Computed values

F6FeLiMg (P-31c) | r2SCAN | magnetic moment 0.00 μ_B/atom
RhS3Sc (P-1) | r2SCAN | magnetic moment 0.00 μ_B/atom
HLa3MnN4 (I4/mcm) | r2SCAN | magnetic moment 0.00 μ_B/atom
As2BeMg2 (I-42d) | r2SCAN+rVV10 | magnetic moment 0.00 μ_B/atom
PH3S (R3m) | r2SCAN+D4 | magnetic moment 0.00 μ_B/atom
Br2S (I-4) | r2SCAN+D4 | magnetic moment 0.00 μ_B/atom
Al7Ho2 (C2/m) | PBE (remark: 4f moments left out) | magnetic moment 0.00 μ_B/atom
CGaLu3 (Pm-3m) | r2SCAN | magnetic moment 0.00 μ_B/atom
BaCuFS (P4/nmm) | r2SCAN | magnetic moment 0.00 μ_B/atom
CsMnCl3 (Pm-3m) | r2SCAN+U+rVV10 | magnetic moment 0.00 μ_B/atom
Tl2GeTe5 (I4/mcm) | r2SCAN+rVV10 | magnetic moment 0.00 μ_B/atom
ScOF (I41md) | HSE06 | magnetic moment 0.00 μ_B/atom